Simulation summary

Calculations on KAl2Ga (F-43m) with rVV10 yield a computed VBM–CBM gap of 0.0 eV.

With DFT (PBE), we obtain for LiCo6P4 (P-6m2) (-2% biaxial strain in the (11-20) plane) a computed VBM–CBM gap of 0.0 eV.

In the lab, unstrained PbSe (NaCl type, Fm-3m) shows a band gap of 0.26 eV (at L). Calculations on clausthalite (PbSe) ((001)-plane biaxial strain: -1%) with GW (G0W0 from LDA) yield a computed VBM–CBM gap of 0.4 eV.

Calculations on Mn₂CoCuSb₂ (R3m, No. 160) with SCAN yield a computed VBM–CBM gap of 0.0 eV.

With LDA (VWN), we obtain for a sheet of LaYGeI2 (+1.5% biaxial strain in its plane) a computed VBM–CBM gap of 0.4 eV.

Calculations on a nanosheet of YInS₂Cl₂ with DFT (PBE) yield a computed VBM–CBM gap of 2.9 eV.

Calculations on CuAu-ordered Ga₀.₅Al₀.₅N ((001)-plane biaxial strain: +1%) with HSE06@PBE yield a computed VBM–CBM gap of 3.9 eV.

Calculations on Li₂HgPb (P6₃/mmc, No. 194) with DFT (PBEsol) yield a computed VBM–CBM gap of 0.0 eV.

With hybrid DFT (HSE06), we obtain for a nanosheet of CoNiBr₄ a computed VBM–CBM gap of 2.8 eV.

With mBJ, we obtain for ordered Cd₀.₂₅Zn₀.₇₅S₀.₆₂₅Se₀.₃₇₅ (P3m1, No. 156) a computed VBM–CBM gap of 2.3 eV.

With HSE03, we obtain for VSn₄S₉Se (P3m1, No. 156) a computed VBM–CBM gap of 0.0 eV.

Calculations on a nanosheet of ordered PbS₀.₅Se₀.₅ with PBE0@PBE yield a computed VBM–CBM gap of 2.3 eV.

Calculations on In₃As₂Sb (P3m1, No. 156) with hybrid DFT (HSE06) yield a computed VBM–CBM gap of 0.0 eV.

Calculations on a nanosheet of As₂Te₃ with PBE0@PBE yield a computed VBM–CBM gap of 1.5 eV.

Calculations on HfZrSe2Te2 (P2/m) (-2.4% uniaxial strain along [001]) with rVV10 yield a computed VBM–CBM gap of 0.0 eV.

Calculations on MoSeTe (P6̄m2, No. 187) (under uniaxial strain of +2.25% in the [11̄00] direction, other dimensions fixed) with GW (G0W0 from PBE) yield a computed VBM–CBM gap of 0.8 eV.

With DFT (LDA), we obtain for Pb₃HfTi₂O₉ (Cm, No. 8) a computed VBM–CBM gap of 2.1 eV.

With DFT (LDA), we obtain for γ-ZrH (P4₂/mmc, No. 131) (under 6 GPa) a computed VBM–CBM gap of 0.0 eV.

With DFT (PBEsol), we obtain for Y2Ti2O5Se2 (I4/mmm) (at 4 GPa) (remark: doubtful: the gap is so narrow that the bands may be crossed or inverted) a computed VBM–CBM gap of 0.0 eV.

Calculations on W₃SnSe₅Te₃ (Pm, No. 6) (under uniaxial strain of -4.5% in the [010] direction, other dimensions fixed) with PBE+D3(BJ) yield a computed VBM–CBM gap of 0.0 eV.

Calculations on GdRh5 (P6/mmm) with WC yield a computed VBM–CBM gap of 0.0 eV.

With PBE0@PBE, we obtain for Sr2ZrSnO6 (I4/m) (+2.25% biaxial strain in the (001) plane, other dimensions held) a computed VBM–CBM gap of 6.3 eV.

Calculations on Li₂NbBiO₆ (R3̄, No. 148) ((112̄0)-plane biaxial strain: -1%) with DFT (PBE) yield a computed VBM–CBM gap of 1.5 eV.

With HSE06@PBE, we obtain for Ge₂BiInS₅ (P3m1, No. 156) a computed VBM–CBM gap of 1.2 eV.

Calculations on CoNi₂Si₆ (Immm, No. 71) ((001)-plane biaxial strain: -0.5%) with DFT (PBEsol) yield a computed VBM–CBM gap of 0.0 eV.

Calculations on Mg₆SnZnSe₈ (C2/m, No. 12) ((001)-plane biaxial strain: -3%) with HSE06@PBE yield a computed VBM–CBM gap of 0.7 eV.

With DFT (PBE), we obtain for In₅Al₂SbAs₆ (Imm2, No. 44) a computed VBM–CBM gap of 0.0 eV.

Calculations on B4N3As (Amm2) (on the lattice of B4N3P) with LDA+SOC yield a computed VBM–CBM gap of 0.0 eV.

Measurements on MgO (cubic, Fm-3m) find a band gap of 7.5 eV. Calculations on wurtzite MgO (P63mc) with DFT (r2SCAN) yield a computed VBM–CBM gap of 4.2 eV.

Calculations on inverse spinel MgGa₂O₄ (Imma, No. 74) with DFT (PBEsol) yield a computed VBM–CBM gap of 2.6 eV.

Measurements on unstrained GaN (wurtzite, P63mc) find a band gap of 3.39 eV (298 K). Calculations on GaN ((112̄0)-plane biaxial strain: -1.2%) with GW (G0W0 from PBE) yield a computed VBM–CBM gap of 2.9 eV.

When NaNbO3 (Pbcm) is measured, the band gap is 3.48 eV. Calculations on NaNbO₃ (R3m, No. 160) with HSE06@PBE yield a computed VBM–CBM gap of 4.2 eV.